an extra Na atom in amorphous NbN, relaxed from the largest voids, mean over sites; RPBE on r2SCAN geometries (remark: the same calculation in r2SCAN missed its lab check; a learned potential made the glass; an estimate, as the glass settled further at some sites; the glass settled further at some sites; single hops understate the barrier to diffusion); E_sol at the TS of the minimum-barrier hop (vs. bulk Na) 2.86 eV
excess Zr atom in non-crystalline Pd80Si20, relaxed from the largest voids, mean over sites; PBEsol on r2SCAN geometries (remark: not checked against measurements; a learned potential made the glass; other atoms move most in some hops); E_sol at the TS of the minimum-barrier hop (vs. bulk Zr) -0.56 eV
excess V atom in non-crystalline Ta50N32O18, relaxed from the largest voids, mean over sites; RPBE on r2SCAN geometries (remark: the same calculation in r2SCAN missed its lab check; a learned potential made the glass; an estimate, as the glass settled further at some sites; other atoms move most in some hops; some hops don't start from their lowest state; single hops understate the barrier to diffusion); E_sol at the TS of the minimum-barrier hop (vs. bulk V) 1.35 eV
excess Sn atom in non-crystalline Ta36Si14N50, relaxed from the largest voids, mean over sites; PBEsol on r2SCAN geometries (remark: the same calculation in r2SCAN missed its lab check; a learned potential made the glass; other atoms move most in some hops; the glass settled further at some sites; an estimate, as the glass settled further at some sites; single hops understate the barrier to diffusion); E_sol at the TS of the minimum-barrier hop (vs. bulk Sn) 3.68 eV
excess Sn atom in non-crystalline W39Si23N38, relaxed from the largest voids, mean over sites; DFT-r2SCAN (remark: this method missed its lab check; a learned potential made the glass; an estimate, as the glass settled further at some sites; other atoms move most in some hops; the glass settled further at some sites; single hops understate the barrier to diffusion); E_sol at the TS of the minimum-barrier hop (vs. bulk Sn) 3.64 eV
an extra Ir atom in amorphous Ta36Si14N50, relaxed from the largest voids, mean over sites; RPBE on r2SCAN geometries (remark: the same calculation in r2SCAN missed its lab check; a learned potential made the glass; the glass settled further at some sites; an estimate, as the glass settled further at some sites; single hops understate the barrier to diffusion); E_sol at the TS of the minimum-barrier hop (vs. bulk Ir) 2.23 eV
excess La atom in non-crystalline NbN, relaxed from the largest voids, mean over sites; RPBE on r2SCAN geometries (remark: the same calculation in r2SCAN missed its lab check; a learned potential made the glass; other atoms move most in some hops; an estimate, as the glass settled further at some sites; single hops understate the barrier to diffusion); E_sol at the TS of the minimum-barrier hop (vs. bulk La) 1.83 eV
excess Pd atom in non-crystalline Ti37Al27C36, relaxed from the largest voids, mean over sites; DFT-r2SCAN (remark: this method missed its lab check; a learned potential made the glass; an estimate, as the glass settled further at some sites; single hops understate the barrier to diffusion); E_sol at the TS of the minimum-barrier hop (vs. bulk Pd) -0.16 eV
excess Nb atom in non-crystalline Zr41Si11N48, relaxed from the largest voids, mean over sites; RPBE on r2SCAN geometries (remark: the same calculation in r2SCAN missed its lab check; a learned potential made the glass; an estimate, as the glass settled further at some sites; some hops end in hardly any well; the glass settled further at some sites; single hops understate the barrier to diffusion); E_sol at the TS of the minimum-barrier hop (vs. bulk Nb) 1.57 eV
excess Ge atom in non-crystalline Ni50Zr50, relaxed from the largest voids, mean over sites; RPBE on r2SCAN geometries (remark: not checked against measurements; a learned potential made the glass; other atoms move most in some hops); E_sol at the TS of the minimum-barrier hop (vs. bulk Ge) 0.04 eV